Computed values

Cd<sub>3</sub>MgSe<sub>2</sub>Te<sub>2</sub> (Cmm2) was studied in GGA-PBEsol, where its atomic volume equals 30.7 Å³ per atom.